| Formula | Case | Functional | Remark | Mean initial-state O 1s binding-energy shift (relative to the same atoms without the defect) [eV] |
|---|---|---|---|---|
| amorphous InGaZnO4 of low density (5.24 g/cm³) | 8 O atoms (those within 4 Å of the defect) at an O vacancy holding one H (charge -1; as H on metal; the missing O was bonded to 2 Ga and 1 Zn; nearest metals Ga at 1.7 Å, Ga at 1.8 Å, Zn at 3.1 Å, Zn at 3.3 Å and In at 3.4 Å) | r2SCAN | not checked against measurements; a learned potential made the glass; metals trap two of the electrons, and in HSE06 such forms are almost never as stable as charge +1; without the cell's charged background, about 0.2 eV higher per unit of positive charge | 0.07 |